At the HSE06 level, O interstitial in amorphous InGaZnO<sub>4</sub> (cooling rate 270 K/ps) (at a site where it rests at charge 0 as a peroxide ion, with O bonded to Zn at 2.01 Å, Zn at 2.05 Å, In at 2.34 Å, and O bonded to Zn at 2.06 Å, Ga at 2.14 Å) (remark: a learned potential made the glass; not checked against measurements, and a related check on crystals missed; the RPA puts such levels lower in energy; one site in one model; includes a lasting rearrangement of the glass) shows a (0/-2) charge transition level below the CBM of 1.01 eV.